Simulation summary

Zr9Mo4B (P63/mmc); DFT (r2SCAN); theoretical band gap 0.00 eV
Nb₃Mo (Pm3̄n), (321) surface; DFT (r2SCAN); workfunction 3.76 eV
Ir2Si (Pnma); DFT (PBEsol); shear modulus μ 121 GPa; elastic modulus (E) 321 GPa
calcite-type InBO₃; DFT (r2SCAN); theoretical Eg^dir 4.04 eV
Ho₂GaSi (P2₁/m); DFT (PBEsol); volume per atom 21.6 Å³ per atom
MgS₂O₇ (P1̄); DFT (r2SCAN); theoretical band gap 6.64 eV
LiRh₂Al (Fm3̄m); DFT (r2SCAN); bulk modulus K 164 GPa
CuGeAsS (R3m), (112̄0) surface; DFT (r2SCAN); r2SCAN molecular adsorption energy of H₂O -0.71 eV